Computed values

According to WC, GeHf5N8 (R-3m) (remark: doubtful: it includes the strain energy of another functional's geometry) has an energy of formation of -1.31 eV per atom.